First-principles data

Q: What does r2SCAN+rVV10 give for the band of the antisymmetric Si-H stretch of SiH2 bonded to two O (one mode per cell) at the reacting site after the step O-SiH3* + H2O → O-SiH2(OH)* + H2 (earlier: SiH3(NiPr2) binds at O-H and loses NiPr2 as HNiPr2) on amorphous InGaZnO4 with 6.9 OH per nm² (1.2 nm² cell) (remark: not checked against measurements; one small patch, and a learned potential made the glass; the product may have lower forms)?
A: The infrared intensity (per cell, field normal to the surface) is 69 km/mol.

Q: What does GGA-PBEsol give for the band of the rock of CH3 bonded to Si (the lower in wavenumber of 2 such; one mode per cell) at the reacting site after the step N-H* + SiMe2(NMe2)2 → N-SiMe2(NMe2)* + HNMe2 on β-Si3N4(0001) with NH2 and NH coverages of 6.0 and 6.0 nm⁻² (lateral cell size 1.5 nm²) (remark: not checked against measurements; the product may have lower forms)?
A: The infrared intensity (per cell, field normal to the surface) is 0.1 km/mol.

Q: What does GGA-PBEsol give for the band of the Hf-C stretch of CH3 bonded to Hf (mixed with the Hf-O stretch of O bonded to C and Hf; one mode per cell) at the reacting site after the step O-H* + Hf(MeCp)2Me(OMe) → O-Hf(MeCp)Me(OMe)* + MeCpH on α-cristobalite SiO2(101) surface with 4.9 single silanol groups per nm² (lateral cell size 1.6 nm²) (remark: not checked against measurements; the product may have lower forms)?
A: The infrared intensity (per cell, field normal to the surface) is 0.1 km/mol.

Task: estimate the GGA-PBEsol result for the band of the symmetric C-H stretch of CH3 bonded to N (3 modes per cell) at the reacting site after the step N-H* + Hf(NEtMe)4 → N-Hf(NEtMe)3* + HNEtMe on NH2/H-terminated Si(100)-(2×1) (one of each per dimer, all NH2 on the same side of the dimer row) (lateral cell size 1.2 nm²) (remark: not checked against measurements; the product may have lower forms).
Answer: infrared intensity (per cell, field normal to the surface) 90 km/mol